C15H11AgCl3N5O3 (P-1, No. 2) / r²SCAN+rVV10 / conduction-band effective mass 4.70 m₀
ZrTa4S8 (P63/mmc, No. 194) / DFT (r2SCAN) / average atomic basin volume of zirconium from Bader analysis 13.1 Å^3 / average atomic basin volume of tantalum from Bader analysis 13.4 Å^3 / average atomic basin volume of sulfur from Bader analysis 22.7 Å^3
Ba2LaGaSe5 (P-1) / r²SCAN+rVV10 / energy spacing of the two uppermost valence bands 0.09 eV
NbIrZn2 (F-43m) / DFT (r2SCAN) / average atomic basin volume of niobium from Bader analysis 13.4 Å^3 / average atomic basin volume of iridium from Bader analysis 21.5 Å^3 / average atomic basin volume of zinc from Bader analysis 12.2 Å^3
Y2PdPt3Ga4 (P-4m2, No. 115) / DFT (r2SCAN) / ε″ (interband, 0.5 eV) 69 / ε″ (interband, 0.75 eV) 65 / ε″ (interband, 1 eV) 44 / ε″ (interband, 1.25 eV) 36 / ε″ (interband, 1.5 eV) 21 / ε″ (interband, 2 eV) 11
C10H8N2O2 (C2/c, No. 15) / r²SCAN+rVV10 / conduction-band effective mass 6.90 m₀
KMgAlSb2 (C2/m, No. 12) / r²SCAN+rVV10 / electron effective mass along the b axis 0.11 m₀ / electron m* at 14° relative to the a axis 1.4 m₀ / electron m* at 14° relative to the a–b plane normal 3.8 m₀
MgTiAgAu (F-43m, No. 216) / DFT (r2SCAN) / unscreened free-carrier plasma energy ħω_p 3.53 eV / lowest-energy plasmon 11.19 eV / Q_LSP (−ε′/ε″) at 633 nm 0.04 / solar absorptance at zero transmittance 45 % / VLT (10 nm film) 33 % / average interband ε₂ between 800 and 2500 nm 38
AgSnH2F8 (P-1) / r²SCAN+rVV10 / theoretical minimum vertical gap between the valence and conduction bands 1.44 eV / theoretical energy gap including spin-orbit interaction 1.36 eV
K3AcSb2O6 (P-3m1, No. 164) / r²SCAN + spin-orbit coupling / spin-splitting energy ΔE (VB) 0.00 meV / spin-splitting parameter α of the valence band 0.00 eV Å / magnitude of the conduction-band spin splitting 0.00 meV / spin-splitting coefficient α for conduction electrons 0.00 eV Å
Y2ZrRu (Imm2) / DFT (r2SCAN) / Y 4d electron count per atom (filled states) 2.1 / centre of gravity of the occupied Y 4d states with respect to the Fermi energy -1.53 eV / Zr 4d electron count per atom (filled states) 3.0 / centre of gravity of the occupied Zr 4d states with respect to the Fermi energy -1.66 eV / Ru 4d electron count per atom (filled states) 7.4 / centre of gravity of the occupied Ru 4d states with respect to the Fermi energy -2.20 eV
wurtzite MgO (P63mc) / DFT (r2SCAN) / density of states effective mass for electrons 0.37 m₀ / 300 K effective density of conduction-band states N_C 5.6e+18 cm^-3 / energy separation to the next conduction band 5.00 eV / effective hole mass 1.7 m₀ / density-of-states mass m_d* for holes 2.8 m₀ / N_v at room temperature 1.2e+20 cm^-3